First-principles data

compound & system & functional & remark & result \\
\hline
low-density non-crystalline InGaZnO$_{4}$ (mass density 5.53 g/cm³) & O atom (bonded to 3 In; to 3 In and 1 Ga without the defect; 2.94 Å from the defect) at an O vacancy (charge +2; the missing O was bonded to 2 In and 1 Ga; nearest metals In at 2.5 Å, Ga at 3.0 Å, In at 3.0 Å, Zn at 3.1 Å and In at 3.3 Å) & r²SCAN & not checked against measurements; a learned potential made the glass; without the cell's charged background, about 0.2 eV higher per unit of positive charge; with the core hole its sign may differ & initial-state contribution to the O 1s binding energy shift from the average over O atoms in the defect-free film -0.58 eV; initial-state ΔBE(O 1s) vs. the same atom without the defect -0.67 eV \\
amorphous InZnO_x (In/Zn = 1/1) & O atom (bonded to 2 In and 2 Zn; 2.97 Å from the defect) at an O vacancy holding two H (charge 0; as two H on metals; the missing O was bonded to 3 In and 1 Zn; nearest metals Zn at 1.9 Å, In at 2.1 Å, In at 2.2 Å, In at 2.7 Å and Zn at 3.2 Å) & r²SCAN & not checked against measurements; a learned potential made the glass; with the core hole its sign may differ & initial-state contribution to the O 1s binding energy shift from the average over O atoms in the defect-free film 0.10 eV; initial-state ΔBE(O 1s) vs. the same atom without the defect 0.00 eV \\
non-crystalline In–Ga–Zn oxide with [In]:[Ga]:[Zn] = 3:1:2 & O atom (bonded to 2 In and 2 Ga; to 2 In and 1 Ga without the defect; 2.31 Å from the defect) at an O vacancy (charge +2; the missing O was bonded to 1 In, 2 Ga and 1 Zn; nearest metals Zn at 2.0 Å, In at 2.1 Å, Ga at 2.2 Å, Ga at 2.3 Å and In at 3.7 Å) & r²SCAN & not checked against measurements; a learned potential made the glass; includes a lasting rearrangement of the glass; without the cell's charged background, about 0.2 eV higher per unit of positive charge; with the core hole its sign may differ & initial-state contribution to the O 1s binding energy shift from the average over O atoms in the defect-free film 0.35 eV; initial-state ΔBE(O 1s) vs. the same atom without the defect 0.68 eV \\
amorphous Ga-Zn oxide (Ga:Zn = 2:1) & O atom (bonded to 3 Ga and 1 Zn; to 2 Ga and 1 Zn without the defect; 3.06 Å from the defect) at an O vacancy holding one H (charge -1; as H on metal; the missing O was bonded to 2 Ga and 2 Zn; nearest metals Ga at 1.1 Å, Ga at 1.7 Å, Zn at 2.5 Å, Ga at 3.2 Å and Zn at 3.4 Å) & r²SCAN & not checked against measurements; a learned potential made the glass; metals trap two of the electrons, and in HSE06 such forms are almost never as stable as charge +1; includes a lasting rearrangement of the glass; without the cell's charged background, about 0.2 eV higher per unit of positive charge; with the core hole its sign may differ & initial-state contribution to the O 1s binding energy shift from the average over O atoms in the defect-free film -0.39 eV; initial-state ΔBE(O 1s) vs. the same atom without the defect -0.07 eV \\
amorphous In-Ga-Zn oxide (In:Ga:Zn = 3:1:1) & O atom (bonded to 2 In and 1 Ga; to 3 In and 1 Ga without the defect; 3.34 Å from the defect) at an O vacancy holding one H (charge -1; as H on metal; the missing O was bonded to 2 In and 1 Ga; nearest metals Ga at 1.9 Å, In at 2.2 Å, In at 2.5 Å, In at 3.5 Å and In at 3.7 Å) & r²SCAN & not checked against measurements; a learned potential made the glass; it may ionize in a larger cell; metals trap two of the electrons, and in HSE06 such forms are almost never as stable as charge +1; without the cell's charged background, about 0.2 eV higher per unit of positive charge; with the core hole its sign may differ & initial-state contribution to the O 1s binding energy shift from the average over O atoms in the defect-free film 0.32 eV; initial-state ΔBE(O 1s) vs. the same atom without the defect -0.54 eV \\
non-crystalline In–Ga–Zn oxide with [In]:[Ga]:[Zn] = 2:1:1 & O atom (bonded to 3 In and 1 Ga; 2.43 Å from the defect) at an O vacancy (charge +2; the missing O was bonded to 2 In and 1 Ga; nearest metals In at 2.3 Å, Ga at 2.4 Å, In at 2.4 Å, In at 2.7 Å and Ga at 3.5 Å) & r²SCAN & not checked against measurements; a learned potential made the glass; includes a lasting rearrangement of the glass; without the cell's charged background, about 0.2 eV higher per unit of positive charge; with the core hole its sign may differ & initial-state contribution to the O 1s binding energy shift from the average over O atoms in the defect-free film 0.04 eV; initial-state ΔBE(O 1s) vs. the same atom without the defect 0.22 eV \\
non-crystalline In–Ga–Zn oxide with [In]:[Ga]:[Zn] = 2:2:1 & O atom (bonded to 2 Ga and 1 Zn; 3.91 Å from the defect) at interstitial H (charge +1; as a hydroxyl; nearest metals Zn at 2.3 Å, In at 2.5 Å, Zn at 2.6 Å, In at 2.6 Å and In at 2.8 Å) & r²SCAN & not checked against measurements; a learned potential made the glass; without the cell's charged background, about 0.2 eV higher per unit of positive charge; with the core hole its sign may differ & initial-state contribution to the O 1s binding energy shift from the average over O atoms in the defect-free film 0.09 eV; initial-state ΔBE(O 1s) vs. the same atom without the defect 0.17 eV \\
amorphous InGaO_x (In/Ga = 1/1) & O atom (bonded to 3 Ga; 2.93 Å from the defect) at an O vacancy (charge +2; the missing O was bonded to 1 In and 2 Ga; nearest metals Ga at 2.3 Å, Ga at 2.3 Å, Ga at 2.6 Å, Ga at 2.8 Å and In at 3.1 Å) & r²SCAN & not checked against measurements; a learned potential made the glass; without the cell's charged background, about 0.2 eV higher per unit of positive charge; with the core hole its sign may differ & initial-state contribution to the O 1s binding energy shift from the average over O atoms in the defect-free film 0.91 eV; initial-state ΔBE(O 1s) vs. the same atom without the defect 0.24 eV \\
non-crystalline In–Ga–Zn oxide with [In]:[Ga]:[Zn] = 1:1:2 & O atom (bonded to 2 Ga and 1 Zn; 2.69 Å from the defect) at an O vacancy holding two H (charge +2; as one H on metal and a hydroxyl; the missing O was bonded to 2 In and 2 Zn; nearest metals Zn at 1.8 Å, In at 2.1 Å, In at 2.4 Å, Zn at 3.0 Å and Ga at 3.4 Å) & r²SCAN & not checked against measurements; a learned potential made the glass; without the cell's charged background, about 0.2 eV higher per unit of positive charge; with the core hole its sign may differ & initial-state contribution to the O 1s binding energy shift from the average over O atoms in the defect-free film -0.21 eV; initial-state ΔBE(O 1s) vs. the same atom without the defect 0.03 eV \\
amorphous In-Ga-Zn oxide (In:Ga:Zn = 1:3:2) & O atom (bonded to 3 Ga; 2.75 Å from the defect) at an O vacancy holding two H (charge +2; as one H on metal and a hydroxyl; the missing O was bonded to 1 Ga and 3 Zn; nearest metals Ga at 1.7 Å, Zn at 2.1 Å, Zn at 2.2 Å, Zn at 2.7 Å and Ga at 3.0 Å) & r²SCAN & not checked against measurements; a learned potential made the glass; includes a lasting rearrangement of the glass; without the cell's charged background, about 0.2 eV higher per unit of positive charge; with the core hole its sign may differ & initial-state contribution to the O 1s binding energy shift from the average over O atoms in the defect-free film 0.62 eV; initial-state ΔBE(O 1s) vs. the same atom without the defect 0.07 eV \\
amorphous In-Ga-Zn oxide (In:Ga:Zn = 4:1:1) & O atom (bonded to 2 In and 2 Zn; 3.56 Å from the defect) at interstitial H (charge +1; as a hydroxyl; nearest metals In at 2.6 Å, In at 2.6 Å, In at 2.7 Å, In at 3.2 Å and In at 3.5 Å) & r²SCAN & not checked against measurements; a learned potential made the glass; the structure isn't a minimum in HSE06; without the cell's charged background, about 0.2 eV higher per unit of positive charge; with the core hole its sign may differ & initial-state contribution to the O 1s binding energy shift from the average over O atoms in the defect-free film 0.10 eV; initial-state ΔBE(O 1s) vs. the same atom without the defect -0.06 eV \\
amorphous GaZnO_x (Ga/Zn = 1/5) & O atom (bonded to 1 Ga and 2 Zn; 2.51 Å from the defect) at interstitial H (charge -1; as H on metal; nearest metals Zn at 1.6 Å, Zn at 1.8 Å, Zn at 2.6 Å, Ga at 2.9 Å and Zn at 3.2 Å) & r²SCAN & not checked against measurements; a learned potential made the glass; usually not the lowest form at this charge; without the cell's charged background, about 0.2 eV higher per unit of positive charge; with the core hole its sign may differ & initial-state contribution to the O 1s binding energy shift from the average over O atoms in the defect-free film -0.69 eV; initial-state ΔBE(O 1s) vs. the same atom without the defect -0.34 eV \\
amorphous Ga-Zn oxide (Ga:Zn = 5:1) & O atom (bonded to 3 Ga; 2.66 Å from the defect) at an O vacancy holding one H (charge -1; as H on metal; the missing O was bonded to 3 Ga; nearest metals Ga at 1.3 Å, Ga at 2.0 Å, Ga at 2.4 Å, Ga at 3.0 Å and Ga at 3.5 Å) & r²SCAN & not checked against measurements; a learned potential made the glass; metals trap two of the electrons, and in HSE06 such forms are almost never as stable as charge +1; without the cell's charged background, about 0.2 eV higher per unit of positive charge; with the core hole its sign may differ & initial-state contribution to the O 1s binding energy shift from the average over O atoms in the defect-free film -0.21 eV; initial-state ΔBE(O 1s) vs. the same atom without the defect -0.18 eV \\
amorphous InZnO_x (In/Zn = 1/2) & O atom (bonded to 2 In and 2 Zn; 2.46 Å from the defect) at interstitial H (charge -1; as H on metal; nearest metals Zn at 1.6 Å, In at 2.0 Å, Zn at 2.3 Å, Zn at 2.8 Å and In at 3.3 Å) & r²SCAN & not checked against measurements; a learned potential made the glass; usually not the lowest form at this charge; without the cell's charged background, about 0.2 eV higher per unit of positive charge; with the core hole its sign may differ & initial-state contribution to the O 1s binding energy shift from the average over O atoms in the defect-free film -0.05 eV; initial-state ΔBE(O 1s) vs. the same atom without the defect -0.29 eV \\
amorphous In-Ga-Zn oxide (In:Ga:Zn = 2:1:2) & O atom (bonded to 1 In and 3 Zn; 3.29 Å from the defect) at interstitial H (charge +1; as a hydroxyl; nearest metals In at 2.5 Å, In at 2.7 Å, In at 2.8 Å, Zn at 2.8 Å and In at 2.9 Å) & r²SCAN & not checked against measurements; a learned potential made the glass; includes a lasting rearrangement of the glass; without the cell's charged background, about 0.2 eV higher per unit of positive charge; with the core hole its sign may differ & initial-state contribution to the O 1s binding energy shift from the average over O atoms in the defect-free film -0.15 eV; initial-state ΔBE(O 1s) vs. the same atom without the defect 0.05 eV \\
non-crystalline In–Ga–Zn oxide with [In]:[Ga]:[Zn] = 10:1:1 & O atom (neighbours Ga at 1.86 Å (which has 4 O), In at 2.05 Å (5 O), In at 2.28 Å (6 O), In at 2.57 Å (6 O); 2.08 Å from the defect) at an O vacancy (charge +2; the missing O was bonded to 2 In and 1 Ga; nearest metals In at 2.0 Å, In at 2.2 Å, Ga at 2.3 Å, In at 3.6 Å and Zn at 3.8 Å) & r²SCAN & not checked against measurements; a learned potential made the glass; includes a lasting rearrangement of the glass; without the cell's charged background, about 0.2 eV higher per unit of positive charge; with the core hole its sign may differ & initial-state contribution to the O 1s binding energy shift from the average over O atoms in the defect-free film 0.49 eV; initial-state ΔBE(O 1s) vs. the same atom without the defect 0.76 eV \\
non-crystalline In–Ga–Zn oxide with [In]:[Ga]:[Zn] = 5:1:3 & O atom (bonded to 2 In and 1 Ga; to 2 In, 1 Ga and 1 Zn without the defect; 3.97 Å from the defect) at interstitial H (charge -1; as H on metal; nearest metals In at 1.9 Å, In at 2.1 Å, Ga at 2.2 Å, Zn at 3.0 Å and Zn at 3.1 Å) & r²SCAN & not checked against measurements; a learned potential made the glass; usually not the lowest form at this charge; without the cell's charged background, about 0.2 eV higher per unit of positive charge; with the core hole its sign may differ & initial-state contribution to the O 1s binding energy shift from the average over O atoms in the defect-free film 0.26 eV; initial-state ΔBE(O 1s) vs. the same atom without the defect -0.19 eV \\
amorphous InGaO_x (In/Ga = 1/2) & O atom (bonded to 3 Ga; 2.74 Å from the defect) at an O vacancy (charge 0; the missing O was bonded to 2 In and 2 Ga; nearest metals Ga at 1.5 Å, In at 1.9 Å, In at 2.3 Å, Ga at 2.5 Å and Ga at 3.4 Å) & r²SCAN & not checked against measurements; a learned potential made the glass; with the core hole its sign may differ & initial-state contribution to the O 1s binding energy shift from the average over O atoms in the defect-free film 0.26 eV; initial-state ΔBE(O 1s) vs. the same atom without the defect 0.28 eV \\
non-crystalline In–Ga–Zn oxide with [In]:[Ga]:[Zn] = 1:3:6 & O atom (bonded to 1 Ga and 2 Zn; 2.64 Å from the defect) at interstitial H (charge +1; as a hydroxyl; nearest metals Ga at 2.4 Å, Zn at 2.6 Å, Zn at 2.7 Å, Zn at 2.8 Å and Ga at 3.2 Å) & r²SCAN & not checked against measurements; a learned potential made the glass; without the cell's charged background, about 0.2 eV higher per unit of positive charge; with the core hole its sign may differ & initial-state contribution to the O 1s binding energy shift from the average over O atoms in the defect-free film 0.39 eV; initial-state ΔBE(O 1s) vs. the same atom without the defect 0.48 eV \\
amorphous In-Ga-Zn oxide (In:Ga:Zn = 2:1:3) & O atom (bonded to 3 In and 1 Zn; 2.45 Å from the defect) at an O vacancy holding one H (charge -1; as H on metal; the missing O was bonded to 1 In and 2 Zn; nearest metals Zn at 1.9 Å, Zn at 2.2 Å, In at 2.4 Å, In at 2.8 Å and Zn at 3.1 Å) & r²SCAN & not checked against measurements; a learned potential made the glass; it may ionize in a larger cell; metals trap two of the electrons, and in HSE06 such forms are almost never as stable as charge +1; without the cell's charged background, about 0.2 eV higher per unit of positive charge; with the core hole its sign may differ & initial-state contribution to the O 1s binding energy shift from the average over O atoms in the defect-free film -0.12 eV; initial-state ΔBE(O 1s) vs. the same atom without the defect -0.08 eV \\
amorphous In-Ga-Zn oxide (In:Ga:Zn = 1:2:1) & O atom (bonded to 1 In and 2 Ga; 3.47 Å from the defect) at an O vacancy (charge +2; the missing O was bonded to 1 In, 1 Ga and 1 Zn; nearest metals Zn at 2.1 Å, Ga at 2.7 Å, In at 2.9 Å, Zn at 3.4 Å and Ga at 3.5 Å) & r²SCAN & not checked against measurements; a learned potential made the glass; includes a lasting rearrangement of the glass; without the cell's charged background, about 0.2 eV higher per unit of positive charge; with the core hole its sign may differ & initial-state contribution to the O 1s binding energy shift from the average over O atoms in the defect-free film 0.05 eV; initial-state ΔBE(O 1s) vs. the same atom without the defect 0.11 eV \\
amorphous InZnO_x (In/Zn = 1/5) & O atom (bonded to 4 Zn; 3.97 Å from the defect) at an O vacancy (charge +2; the missing O was bonded to 4 Zn; nearest metals Zn at 2.1 Å, Zn at 2.5 Å, Zn at 2.6 Å, Zn at 2.7 Å and Zn at 3.7 Å) & r²SCAN & not checked against measurements; a learned potential made the glass; includes a lasting rearrangement of the glass; without the cell's charged background, about 0.2 eV higher per unit of positive charge; with the core hole its sign may differ & initial-state contribution to the O 1s binding energy shift from the average over O atoms in the defect-free film 0.38 eV; initial-state ΔBE(O 1s) vs. the same atom without the defect 0.50 eV \\
amorphous In-Zn oxide (In:Zn = 5:1) & O atom (bonded to 3 In and 1 Zn; 3.48 Å from the defect) at interstitial H (charge -1; as a hydroxyl; nearest metals In at 2.4 Å, In at 2.6 Å, In at 2.6 Å, In at 2.9 Å and In at 3.0 Å) & r²SCAN & not checked against measurements; a learned potential made the glass; it may ionize in a larger cell; metals trap two of the electrons, and in HSE06 such forms are almost never as stable as charge +1; includes a lasting rearrangement of the glass; without the cell's charged background, about 0.2 eV higher per unit of positive charge; with the core hole its sign may differ & initial-state contribution to the O 1s binding energy shift from the average over O atoms in the defect-free film 0.28 eV; initial-state ΔBE(O 1s) vs. the same atom without the defect 0.08 eV \\
amorphous In-Ga oxide (In:Ga = 2:1) & O atom (bonded to 1 In and 2 Ga; 2.70 Å from the defect) at an O vacancy (charge +2; the missing O was bonded to 1 In and 2 Ga; nearest metals Ga at 2.3 Å, Ga at 2.4 Å, In at 2.4 Å, Ga at 3.1 Å and Ga at 3.1 Å) & r²SCAN & not checked against measurements; a learned potential made the glass; the structure isn't a minimum in HSE06; includes a lasting rearrangement of the glass; without the cell's charged background, about 0.2 eV higher per unit of positive charge; with the core hole its sign may differ & initial-state contribution to the O 1s binding energy shift from the average over O atoms in the defect-free film 0.00 eV; initial-state ΔBE(O 1s) vs. the same atom without the defect 0.24 eV \\
amorphous InGaO_x (In/Ga = 3/1) & O atom (bonded to 2 In and 1 Ga; 3.73 Å from the defect) at interstitial H (charge -1; as H on metal; nearest metals In at 1.8 Å, In at 1.9 Å, Ga at 2.8 Å, Ga at 3.0 Å and Ga at 3.7 Å) & r²SCAN & not checked against measurements; a learned potential made the glass; usually not the lowest form at this charge; without the cell's charged background, about 0.2 eV higher per unit of positive charge; with the core hole its sign may differ & initial-state contribution to the O 1s binding energy shift from the average over O atoms in the defect-free film 0.42 eV; initial-state ΔBE(O 1s) vs. the same atom without the defect -0.04 eV \\
non-crystalline In–Ga–Zn oxide with [In]:[Ga]:[Zn] = 3:2:1 & O atom (neighbours Ga at 1.81 Å (which has 4 O), In at 2.15 Å (6 O), In at 2.16 Å (4 O); 2.86 Å from the defect) at an O vacancy holding one H (charge -1; as H on metal; the missing O was bonded to 2 In, 1 Ga and 1 Zn; nearest metals Ga at 2.1 Å, In at 2.1 Å, Zn at 2.4 Å, In at 2.5 Å and In at 3.6 Å) & r²SCAN & not checked against measurements; a learned potential made the glass; metals trap two of the electrons, and in HSE06 such forms are almost never as stable as charge +1; includes a lasting rearrangement of the glass; without the cell's charged background, about 0.2 eV higher per unit of positive charge; with the core hole its sign may differ & initial-state contribution to the O 1s binding energy shift from the average over O atoms in the defect-free film -0.58 eV; initial-state ΔBE(O 1s) vs. the same atom without the defect -0.71 eV \\
amorphous-phase In$_{2}$O$_{3}$ & O atom (bonded to 4 In; 3.81 Å from the defect) at an O vacancy holding one H (charge +1; as H on metal; the missing O was bonded to 3 In; nearest metals In at 2.1 Å, In at 2.3 Å, In at 3.1 Å, In at 3.7 Å and In at 3.9 Å) & r²SCAN & not checked against measurements; a learned potential made the glass; includes a lasting rearrangement of the glass; without the cell's charged background, about 0.2 eV higher per unit of positive charge; with the core hole its sign may differ & initial-state contribution to the O 1s binding energy shift from the average over O atoms in the defect-free film 0.09 eV; initial-state ΔBE(O 1s) vs. the same atom without the defect 0.06 eV \\
non-crystalline In–Ga–Zn oxide with [In]:[Ga]:[Zn] = 1:1:4 & O atom (bonded to 1 Ga and 3 Zn; 2.72 Å from the defect) at an O vacancy holding one H (charge -1; as H on metal; the missing O was bonded to 1 In, 1 Ga and 2 Zn; nearest metals Zn at 1.6 Å, In at 1.6 Å, Zn at 2.1 Å, Zn at 2.4 Å and Ga at 2.9 Å) & r²SCAN & not checked against measurements; a learned potential made the glass; it may ionize in a larger cell; metals trap two of the electrons, and in HSE06 such forms are almost never as stable as charge +1; without the cell's charged background, about 0.2 eV higher per unit of positive charge; with the core hole its sign may differ & initial-state contribution to the O 1s binding energy shift from the average over O atoms in the defect-free film 0.65 eV; initial-state ΔBE(O 1s) vs. the same atom without the defect -0.03 eV \\
amorphous In-Ga-Zn oxide (In:Ga:Zn = 2:3:1) & O atom (bonded to 2 In and 1 Zn; 4.00 Å from the defect) at interstitial H (charge +1; as a hydroxyl; nearest metals Ga at 2.4 Å, Zn at 2.8 Å, In at 2.8 Å, In at 3.4 Å and In at 3.5 Å) & r²SCAN & not checked against measurements; a learned potential made the glass; without the cell's charged background, about 0.2 eV higher per unit of positive charge; with the core hole its sign may differ & initial-state contribution to the O 1s binding energy shift from the average over O atoms in the defect-free film -0.41 eV; initial-state ΔBE(O 1s) vs. the same atom without the defect 0.02 eV \\
non-crystalline In–Ga–Zn oxide with [In]:[Ga]:[Zn] = 1:4:1 & O atom (neighbours Ga at 1.89 Å (which has 4 O), Ga at 1.90 Å (5 O), In at 2.18 Å (6 O)), quenched structure 1, no defects & r²SCAN & not checked against measurements; a learned potential made the glass & initial-state contribution to the O 1s binding energy shift from the average over O atoms in the defect-free film 0.14 eV \\
amorphous InZnO_x (In/Zn = 1/3) & O atom (bonded to 2 In and 2 Zn; 2.78 Å from the defect) at an O vacancy (charge 0; the missing O was bonded to 2 In and 2 Zn; nearest metals In at 1.7 Å, Zn at 2.3 Å, In at 2.5 Å, Zn at 2.6 Å and Zn at 3.1 Å) & r²SCAN & not checked against measurements; a learned potential made the glass; it may ionize in a larger cell; includes a lasting rearrangement of the glass; with the core hole its sign may differ & initial-state contribution to the O 1s binding energy shift from the average over O atoms in the defect-free film 0.16 eV; initial-state ΔBE(O 1s) vs. the same atom without the defect 0.10 eV \\
amorphous Ga-Zn oxide (Ga:Zn = 1:1) & O atom (bonded to 3 Ga; 2.85 Å from the defect) at an O vacancy (charge 0; the missing O was bonded to 1 Ga and 2 Zn; nearest metals Ga at 1.4 Å, Zn at 1.6 Å, Zn at 2.2 Å, Ga at 3.1 Å and Ga at 3.5 Å) & r²SCAN & not checked against measurements; a learned potential made the glass; with the core hole its sign may differ & initial-state contribution to the O 1s binding energy shift from the average over O atoms in the defect-free film -0.36 eV; initial-state ΔBE(O 1s) vs. the same atom without the defect -0.24 eV \\